Computed values

At the r2SCAN+rVV10 level, the band of the bend of OH bonded to Si (mixed with the Si-O stretch of OH bonded to Si; the 3rd highest in wavenumber of 3 such; 2 modes per cell) at the reacting site before the step O-H* + SiH3(NiPr2) → O-SiH3* + HNiPr2 on amorphous SiO2 surface carrying 4.1 × 10¹⁴ OH/cm² (1.5 nm² cell) (remark: not checked against measurements; one small patch, and a learned potential made the glass; less sure, as it couples to atoms that were held) shows an infrared intensity per cell for polarization perpendicular to the surface of 78 km/mol.

At the rev-vdW-DF2 level, the band of the bend of SiH bonded to three Si (mixed with the bend of H bonded to Ge and Si; 2 modes per cell) at the reacting site after the step GeH3* → GeH* + H2(g) (at two bonded surface atoms (Si-GeH3 and Si-H)) on H-terminated Si(110) (apart from the reaction site) (1.3 nm² cell) (remark: not checked against measurements; the product may have lower forms) shows an infrared intensity per cell for polarization perpendicular to the surface of 1.1 km/mol.

At the r2SCAN+rVV10 level, the band of the bend of OH bonded to two Al (the higher in wavenumber of 2 such; 2 modes per cell) at the reacting site after the step O-H* + HfCl4 → O-HfCl3* + HCl on hydroxylated α-Al2O3(0001) (15.3 bridging OH/nm²) (1.4 nm² cell) (remark: not checked against measurements; the product may have lower forms) shows an infrared intensity per cell for polarization perpendicular to the surface of 37 km/mol.